formula	system	functional	remark	result
Ir_5 cluster on low-cristobalite SiO2(101) with 4.9 single silanol groups per square nanometre	most stable structure that is 3D or stands on the surface	r²SCAN+rVV10	may include a change of the surface itself	shortest Ir-Ir distance within the cluster 2.38 Å; shortest distance to a surface O atom 2.22 Å; net Bader charge on the cluster -0.06 e; net Hirshfeld spin moment on the cluster 4.7 μB; adhesion energy against the free cluster frozen in this shape (positive if bound) 2.25 eV
Ir_5 cluster on monolayer MoS2	most stable structure that is 3D or stands on the surface	r²SCAN+rVV10	-	shortest Ir-Ir distance within the cluster 2.40 Å; shortest distance to a surface S atom 2.18 Å; net Bader charge on the cluster 0.45 e; net Hirshfeld spin moment on the cluster 0.6 μB; adhesion energy against the free cluster frozen in this shape (positive if bound) 6.81 eV